RPBE//rev-vdW-DF2 gives atomic O adsorbed on Rh(111) precovered with 1.3 hfac per nm² (1.57 nm² cell, hfac: hexafluoroacetylacetonate) (remark: the same calculation in rev-vdW-DF2 missed its lab check on clean surfaces; the clean surface's cell may differ in width) a weakening of adsorption relative to the clean surface (positive if weaker) of 0.10 eV.
RPBE//rev-vdW-DF2 predicts that Al(CH3)3 adsorbed on Ru(10-15) with an Al precoverage of 5.9 nm⁻² (surface cell area 1.35 nm²) (remark: the same calculation in rev-vdW-DF2 missed its lab check on clean surfaces; an adsorbed state may be short-lived; it may split as it lands; the clean surface was searched harder than the layer) has a weakening of adsorption relative to the clean surface (positive if weaker) of 0.97 eV.
r2SCAN+rVV10//rev-vdW-DF2 gives MoHCp(CO)3 adsorbed on Mo(110) precovered with 11.4 H per nm² (surface cell area 1.75 nm²) (remark: the same calculation in rev-vdW-DF2 missed its lab check on clean surfaces; it may split as it lands; an adsorbed state may be short-lived) a weakening of adsorption relative to the clean surface (positive if weaker) of 0.88 eV.